Computed values

Crystal & Symmetry & Case & Method & Result \\
\hline
AgCu$_2$SbTe$_4$ & #121 & substitutional bismuth on the tellurium site (Bi$_{Te}$), on 1 of 20 sublattice sites & PET-OMAD-S (machine-learned potential) & substitution energy 0.70 eV \\
Ba2HgO2Br2 & C2/m & (010) surface, 10.6 Å film & r2SCAN & ionisation energy 5.18 eV \\